formula, space group, theory, remark, result
CaCu2O2, I41/amd, r²SCAN+U, -, density 5.11 g/cm³; energy above competing phases 34 meV/atom
TbPoF, P213, r2SCAN meta-GGA, 4f moments left out, magnetic moment 0.00 μB/atom
CuPt3O4, Cmmm, r²SCAN+U, -, shear modulus 45 GPa; Young's modulus 125 GPa
WRe9Ru2Os3, P-62m, r2SCAN meta-GGA, -, density 20.13 g/cm³; energy above competing phases 43 meV/atom; cohesive energy 7.55 eV/atom; states at Fermi level 0.73 per eV per atom